First-principles data

r²SCAN with semicore states gives an O atom (bonded to 4 Zn at 1.91 to 2.07 Å) in amorphous InGaZnO4 (a-InGaZnO4) (defect-free, melt-quenched sample 6) (remark: such values missed their lab check; a learned potential made the glass) a ¹⁷O quadrupolar coupling constant C_Q of 2.77 MHz.